## low-density a-InGaZnO4 model with ρ = 5.53 g·cm⁻³, O atom (bonded to 1 In, 1 Ga and 1 Zn; to 1 In, 1 Ga and 2 Zn without the defect; 3.99 Å from the defect) at interstitial H (charge +1; as a hydroxyl; nearest metals In at 2.6 Å, Ga at 2.6 Å, In at 3.0 Å, Ga at 3.0 Å and Zn at 3.5 Å)
DFT-r2SCAN results
remark: not checked against measurements; a learned potential made the glass; includes a lasting rearrangement of the glass; without the cell's charged background, about 0.2 eV higher per unit of positive charge; with the core hole its sign may differ
O 1s BE shift (initial state only) vs. mean O BE of the defect-free film: -0.20 eV
O 1s binding energy shift without final-state effects, relative to the same atom in the absence of the defect: 0.02 eV